With DFT-r2SCAN, we obtain for Ga7Zn5 [C2/m] a spectral extent of optical hyperbolicity of 0.00 eV and a mean imaginary dielectric constant ε₂ due to interband transitions at wavelengths of 800 to 2500 nm of 104.
With DFT-r2SCAN, we obtain for Zn2Cu15Sr2 [R-3m] a spectral extent of optical hyperbolicity of 0.00 eV and a mean imaginary dielectric constant ε₂ due to interband transitions at wavelengths of 800 to 2500 nm of 51.
Calculations on Be12Mo [I4/mmm] with DFT-r2SCAN yield a spectral extent of optical hyperbolicity of 0.00 eV and a mean imaginary dielectric constant ε₂ due to interband transitions at wavelengths of 800 to 2500 nm of 39.
With DFT-r2SCAN, we obtain for TlMg3Li6 [P21/m] a spectral extent of optical hyperbolicity of 0.00 eV and a mean imaginary dielectric constant ε₂ due to interband transitions at wavelengths of 800 to 2500 nm of 34.